r²SCAN+rVV10 run on free-standing (112) slab of tetragonal (P42/nmc) Hf0.5Zr0.5O2 with 8 cation layers, Miller indices referred to a 3.6 × 3.6 × 5.2 Å cell, alternating Hf and Zr planes, 2 H2O adsorbed per 37 Å² cell on each surface (remark: not checked against measurements; it may have no barrier to the lower form; only metastable) finished: surface stress fxx (x along the 5.06 Å cell edge, tensile > 0) = -1.53 N/m, in-plane surface stress normal to the 5.06 Å lattice vector (positive = tensile) = 3.08 N/m, shear surface stress abs(f12) (axis 1 along the 5.06 Å lattice vector) = 0.02 N/m